First-principles data

At the PET-MAD-S 1.6 (machine-learned potential) level, PbSi5C4Ge2 (P3m1, #156) (remark: without LO-TO splitting) shows a highest zone-center phonon frequency of 866 cm⁻¹.

At the PET-OMAD-S (machine-learned potential) level, CaMgBi (I4/mmm, #139) (remark: without LO-TO splitting) shows a highest zone-center phonon frequency of 228 cm⁻¹.

At the PBEsol level, MgHfPd (P4/nmm, #129) (remark: without LO-TO splitting) shows a highest zone-center phonon frequency of 285 cm⁻¹.

According to r2SCAN, Ba2LaNbO6 (C2/m) (+2% uniaxial strain along [010]) (remark: without LO-TO splitting) has a highest zone-center phonon frequency of 758 cm⁻¹.